Calculated properties

[PBE0] cubic Y2O3 (Ia-3), F on O's site next to N on O's site: transition level ε(+3/+1) measured from the VBM = 1.87 eV, transition level ε(+1/0) measured from the VBM = 2.52 eV, transition level ε(0/-2) measured from the VBM = 5.74 eV
[HSE06] CaZn2As2 (P-3m1, No. 164), carbon-on-arsenic substitution: transition level ε(0/-1) measured from the VBM = 0.01 eV, transition level ε(0/-1) measured down from the CBM = 1.27 eV
[HSE06] 2H-SnS2 (P-3m1), Cl on S's site (remark: further charges may be stable): transition level ε(+1/0) measured from the VBM = 2.35 eV, transition level ε(+1/0) measured down from the CBM = 0.05 eV
[HSE06] ordered Mg0.5Cd0.25Zn0.25O (I-42m, No. 121), lithium-on-zinc substitution (remark: further charges may be stable): transition level ε(+1/0) measured from the VBM = 0.42 eV, transition level ε(+1/0) measured down from the CBM = 2.57 eV, transition level ε(0/-1) measured from the VBM = 0.73 eV, transition level ε(0/-1) measured down from the CBM = 2.26 eV
[HSE06] LaMg2NbN4 (Pmn21), N vacancy, site 4b at 0.22 0.66 0.61 (remark: further charges may be stable): transition level ε(+2/+1) measured from the VBM = 0.92 eV, transition level ε(+2/+1) measured down from the CBM = 2.59 eV, transition level ε(+1/0) measured from the VBM = 2.87 eV, transition level ε(+1/0) measured down from the CBM = 0.64 eV, transition level ε(0/-1) measured from the VBM = 3.29 eV, transition level ε(0/-1) measured down from the CBM = 0.22 eV
[DD-RSH-CAM] AgCuCdSiS4 (I-4, No. 82), missing sulfur atom: transition level ε(+2/0) measured from the VBM = 0.77 eV, transition level ε(+2/0) measured down from the CBM = 1.94 eV, transition level ε(0/-1) measured from the VBM = 2.39 eV, transition level ε(0/-1) measured down from the CBM = 0.32 eV
[r²SCAN with HSE06 band edges] CdGa4As4Se (R3m, No. 160), missing selenium atom: transition level ε(0/-1) measured from the VBM = 0.95 eV, transition level ε(0/-1) measured down from the CBM = 0.16 eV
[r²SCAN with HSE06 band edges] Sr2Bi2O2S3 (C2/m, No. 12), fluorine-on-sulfur substitution, 4i position, fractional coordinates 0.37, 0, 0.29 (remark: further charges may be stable): transition level ε(+1/-1) measured from the VBM = 1.38 eV, transition level ε(+1/-1) measured down from the CBM = 0.70 eV
[r2SCAN] baddeleyite (ZrO2), fluorine–silicon defect pair (F_{i}–Si_{Zr}) (remark: the host may rearrange around Si_Zr–F_i(0); Si_Zr–F_i can rearrange into a lower defect): transition level ε(0/-1) measured from the VBM = 0.87 eV
[DD-RSH-CAM] kesterite Cu2BeSnSe4, nitrogen-on-selenium substitution: transition level ε(0/-1) measured from the VBM = 0.70 eV, transition level ε(0/-1) measured down from the CBM = 0.83 eV
[DD-RSH-CAM] benitoite-type KMgP3O9, antisite magnesium on the potassium sublattice: transition level ε(+1/0) measured from the VBM = 7.11 eV, transition level ε(+1/0) measured down from the CBM = 3.02 eV, transition level ε(0/-1) measured from the VBM = 8.20 eV, transition level ε(0/-1) measured down from the CBM = 1.93 eV
[HSE06] Al17O21N3 (P1), S on N's site, site 1a at 0.48 0.24 0.51 (remark: further charges may be stable): transition level ε(+1/0) measured from the VBM = 4.65 eV, transition level ε(+1/0) measured down from the CBM = 1.21 eV, transition level ε(0/-1) measured from the VBM = 5.12 eV, transition level ε(0/-1) measured down from the CBM = 0.75 eV
[DD-RSH-CAM] Sr6Y2Al4O15 (C2), N on O's site, site 2a at 0 0.5 0: transition level ε(+1/0) measured from the VBM = 2.68 eV, transition level ε(+1/0) measured down from the CBM = 4.79 eV, transition level ε(0/-1) measured from the VBM = 3.56 eV, transition level ε(0/-1) measured down from the CBM = 3.90 eV
[HSE06] stannite CuZn2InS4 (I-42m, No. 121), aluminum-on-zinc substitution: transition level ε(+1/0) measured from the VBM = 2.01 eV, transition level ε(+1/0) measured down from the CBM = 0.03 eV
[r²SCAN with HSE06 band edges] CsNaTiO3 (Cmcm, No. 63), nitrogen-on-oxygen substitution, on the 8e position, fractional coordinates 0.29, 0, 0: transition level ε(+2/+1) measured from the VBM = 1.22 eV, transition level ε(+2/+1) measured down from the CBM = 3.94 eV, transition level ε(+1/0) measured from the VBM = 1.72 eV, transition level ε(+1/0) measured down from the CBM = 3.44 eV, transition level ε(0/-1) measured from the VBM = 2.23 eV, transition level ε(0/-1) measured down from the CBM = 2.94 eV
[HSE06] theta-Al2O3, magnesium–gallium defect pair (Mg_{Al}–Ga_{Al}): transition level ε(+1/0) measured from the VBM = 0.18 eV, transition level ε(+1/0) measured down from the CBM = 6.39 eV, transition level ε(0/-1) measured from the VBM = 0.57 eV, transition level ε(0/-1) measured down from the CBM = 6.00 eV
[HSE06] Zn3BeTe4 (I-42m), N on Te's site: transition level ε(0/-1) measured from the VBM = 0.07 eV, transition level ε(0/-1) measured down from the CBM = 2.71 eV
[HSE06] chalcopyrite CdSnAs2, antisite arsenic on the tin sublattice: transition level ε(+1/0) measured from the VBM = 0.28 eV, transition level ε(+1/0) measured down from the CBM = 0.00 eV
[PBE0] β-Ga2O3 (C2/m), Fe on Ga's site next to Zn on Ga's site: transition level ε(+2/+1) measured from the VBM = 0.71 eV, transition level ε(+1/0) measured from the VBM = 1.03 eV, transition level ε(0/-1) measured from the VBM = 1.67 eV
[HSE06] K-phase YSiO2N (C2/c, No. 15), zirconium-on-yttrium substitution, on the 4e position, fractional coordinates 0, 0.01, 0.25 (remark: By its imaginary polar vibration the perfect crystal would distort at 0 K, and these numbers are for the undistorted form): transition level ε(+1/0) measured from the VBM = 4.66 eV, transition level ε(+1/0) measured down from the CBM = 1.11 eV
[r²SCAN with HSE06 band edges] SrTiSiO5 (C2/c, No. 15), aluminum-on-silicon substitution: transition level ε(+3/0) measured from the VBM = 0.91 eV, transition level ε(+3/0) measured down from the CBM = 3.61 eV, transition level ε(0/-1) measured from the VBM = 1.07 eV, transition level ε(0/-1) measured down from the CBM = 3.45 eV
[DD-RSH-CAM] Ge7Si25 (P1, No. 1), nitrogen-on-germanium substitution, at (0.87, 0.37, 0.75), Wyckoff 1a (remark: further charges may be stable): transition level ε(+1/-1) measured from the VBM = 0.51 eV, transition level ε(+1/-1) measured down from the CBM = 0.49 eV
[r²SCAN with HSE06 band edges] Cu2HgSiSe2S2 (Fmm2, No. 42), fluorine-on-selenium substitution (remark: further charges may be stable): transition level ε(+1/-1) measured from the VBM = 1.30 eV, transition level ε(+1/-1) measured down from the CBM = 0.02 eV
[HSE06] Sr3Sc2O6 (I4/mmm, No. 139), missing oxygen atom, Wyckoff site 8g, x = 0, y = 0.5, z = 0.08 (remark: further charges may be stable): transition level ε(+2/+1) measured from the VBM = 2.93 eV, transition level ε(+2/+1) measured down from the CBM = 1.12 eV, transition level ε(+1/0) measured from the VBM = 3.59 eV, transition level ε(+1/0) measured down from the CBM = 0.46 eV